Task: estimate the r²SCAN result for an O atom (bonded to 2 In and 2 Zn; 2.69 Å from the defect) at an O vacancy (charge +2; the missing O was bonded to 1 In and 2 Ga; nearest metals Ga at 1.9 Å, Ga at 2.2 Å, In at 2.3 Å, Zn at 2.8 Å and Zn at 2.9 Å) in amorphous InGaZnO₄ (remark: not checked against measurements; a learned potential made the glass; without the cell's charged background, about 0.2 eV higher per unit of positive charge; with the core hole its sign may differ).
Answer: O 1s XPS binding energy shift (initial-state approximation) referenced to the mean of all O sites in the defect-free film -0.06 eV and initial-state chemical shift of the O 1s XPS binding energy from the same atom's defect-free value -0.15 eV

Task: estimate the r²SCAN result for an O atom (bonded to 2 In and 1 Ga; 2.58 Å from the defect) at an O vacancy holding two H (charge 0; as two H on metals; the missing O was bonded to 2 In, 1 Ga and 1 Zn; nearest metals In at 2.1 Å, In at 2.1 Å, Ga at 2.3 Å, Zn at 2.8 Å and Ga at 3.3 Å) in amorphous In-Ga-Zn oxide (In:Ga:Zn = 3:1:2) (remark: not checked against measurements; a learned potential made the glass; includes a lasting rearrangement of the glass; with the core hole its sign may differ).
Answer: O 1s XPS binding energy shift (initial-state approximation) referenced to the mean of all O sites in the defect-free film 0.33 eV and initial-state chemical shift of the O 1s XPS binding energy from the same atom's defect-free value 0.10 eV

Q: What does r²SCAN give for an O atom (bonded to 2 In and 1 Ga; 3.39 Å from the defect) at an O vacancy (charge 0; the missing O was bonded to 3 In and 1 Ga; nearest metals In at 1.8 Å, Ga at 1.9 Å, In at 2.6 Å, In at 3.4 Å and In at 3.6 Å) in amorphous indium gallium zinc oxide with an atomic ratio of In:Ga:Zn = 2:1:1 (remark: not checked against measurements; a learned potential made the glass; with the core hole its sign may differ)?
A: The O 1s XPS binding energy shift (initial-state approximation) referenced to the mean of all O sites in the defect-free film is 0.00 eV and the initial-state chemical shift of the O 1s XPS binding energy from the same atom's defect-free value is 0.07 eV.